DFT results

compound; symmetry; case; theory; remark; result
pristine molybdenum (110) surface; -; one impact of a neutral 35 eV Ar atom, incidence angle 0° from the normal, aiming point displaced 0.1 Å from the centre of the widest gap between the outermost atoms, closest approach of the incident line 1.56 Å to one topmost Mo and 1.72 Å to another, substrate temperature 0 K; r²SCAN molecular dynamics; one trajectory, not a mean; "greatest depth of the Ar (below the host's highest atom, negative above it) 0.66 Å; closest approach of the projectile to any Mo atom 1.69 Å; greatest recoil energy of any of the slab's Mo atoms 7.18 eV"
HCHO* → CH2* + O* on Ir(111) precovered with 7.8 Cl/nm²; -; A = 1.03 nm²; harmonic transition-state theory on r²SCAN+rVV10//rev-vdW-DF2; "the same calculation in rev-vdW-DF2 missed its lab check on clean surfaces' barriers; the layer rearranges into a higher form than its reference, and a lower one may exist; the barrier may be too high, as the path starts above the reactants' lowest state; the search may have missed a lower arrangement of the layer; a lower path, on which other bonds change too, may exist"; log10 of the backward rate constant in s⁻¹ (300 °C, per site at unit coverages) -0.8
wurtzite GaN; -; beryllium–manganese complex (Be_i–Mn_Ga), charge +2, spin 2, about Cs symmetry, nucleus: Ga with 4 N at 1.94 to 1.95 Å, 3.18 Å from the atom with the most spin, mean of 2 alike; DD-PBE0 on HSE06 geometries; -; "quadrupole coupling eQVzz/h of ⁶⁹Ga 3.64 MHz; net spin on the atom (in its Voronoi cell) 0.010 electrons"
Re; P63/mmc; lithium substitutional; DFT (r2SCAN); not checked against measurements; solution energy (against bulk Li) 1.51 eV